sinoite (disilicon dinitride oxide) (+1.2% biaxial strain in the (010) plane) was studied in PBE0@PBE, where its theoretical E_g^dir equals 7.039 eV.
Within GFN1-xTB (tight binding), NbMo2WSe8 in Pmm2 (+1.5% biaxial strain in the (010) plane) is found to have a density of electronic states g(E) within roughly 0.4 eV on either side of the Fermi level of 0.394 states/eV per atom, an E(ε) − E(0) of 4.345 meV/atom and a half-trace of the in-plane stress tensor (compression negative) of 2.235 GPa.
Within PBE, WTiO4 in Cmmm is found to have an incompressibility of 238 GPa.
Ta3Al5 in P4/mmm was studied in PET-OMAD-S (machine-learned potential), where its incompressibility equals 139 GPa.
HfTaNbN3 in P21/m (-1.6% uniaxial strain along [100]) was studied in PBEsol, where its theoretical bandgap equals 0.0 eV.
Mn5FeSn2 in Amm2 was studied in PET-OMat-S (machine-learned potential), where its minimum optical phonon frequency ω_min at the Γ point (imaginary modes negative) equals 94.89 1/cm.
In2AlBN4 in Cm was studied in PET-OMAD-S (machine-learned potential), where its volume per atom equals 11 Å^3/atom.
Within PET-MAD-S 1.6+D3(BJ) (machine-learned potential), Rb2NaYF6 in Fm-3m (on the lattice of Cs2NaYF6) is found to have an incompressibility of 29 GPa.
RhCuAl in P3m1 was studied in PBE (remark: doubtful: it includes the strain energy of another functional's geometry), where its ΔH_f equals -0.3 eV/atom.
Within r2SCAN, HgZnGaSb2 in P2/m is found to have a density of electronic states g(E) within roughly 0.2 eV on either side of the Fermi level of 0.390 states/eV per atom.
BaPd2P2 in P4/mmm was studied in vdW-DF-C09, where its volume per atom equals 20 Å^3/atom.
Within PBEsol, ordered Sn0.125Si0.375Ge0.5 in P-43m (-1% biaxial strain in the (001) plane) is found to have a minimum optical phonon frequency ω_min at the Γ point (imaginary modes negative) of 64.99 1/cm.
ordered W0.5Mo0.5SSe in Pm (-3% biaxial strain in the (001) plane) was studied in r2SCAN+D3(BJ), where its volume per atom equals 18 Å^3/atom.
Si3C5 in P-43m (-2.25% biaxial strain in the (001) plane, other dimensions held) was studied in GFN1-xTB (tight binding), where its theoretical bandgap equals 1.9 eV.
Within PBE, zinc metastannate in R32 (at 5 GPa) is found to have a CBM effective mass of 0.17 mₑ.
CuZn3O4 in Cm was studied in SevenNet-l3i5 (machine-learned potential), where its ΔH_f equals -1.1 eV/atom.